r2SCAN run on niobium impurity at the (10-12)[1-210] symmetric tilt boundary in hexagonal close-packed ruthenium, substitutional at the most compressed Ru site, one solute per 0.69 nm² (remark: this method missed its lab check) finished: segregation energy from substitutional solution in bulk ruthenium (negative when the solute is bound) = 0.06 eV